First-principles data

* Ba3InSb2O9 in P-3m1: HSE energy of formation -2.1 eV per atom
* Fe2Si3Ge5As3P5 in P1: r²SCAN energy of formation -0.1 eV per atom